Crystal & Symmetry & System & Method & Result \\
\hline
hexagonal HfMgB$_{4}$ & P6/mmm, no. 191 & 1 + 1 superlattice & DFT (PBEsol) & elastic constant C33 338.0 GPa; elastic constant C44 76.07 GPa; Drude plasma energy (mean over directions) 4.729 eV; Drude plasma energy (in the basal plane) 4.404 eV; Drude plasma energy (along c) 5.320 eV; resistivity times mean free path, ρλ (mean over directions) 18.84 10⁻¹⁶ Ω m² \\
tetragonal RhPdZnGe & P4mm, no. 99 & - & WC & density of states within about 0.2 eV of the Fermi level 0.517 states/eV per atom; mean Fermi velocity 3.841 10⁵ m/s \\
tetragonal La$_{2}$MgO$_{2}$ & I4/mmm, no. 139 & - & DFT (PBEsol) & energy of formation -2.29 eV/atom \\
cubic MgTi$_{2}$O$_{4}$ & Fd-3m, no. 227 & - & HSE06 hybrid DFT & density of states within about 0.4 eV of the Fermi level 0.339 states/eV per atom \\